Computed values

A neutral O vacancy in Cu2O (Pn-3m) (O-rich) was studied in r²SCAN, where its defect formation energy equals 2.39 eV.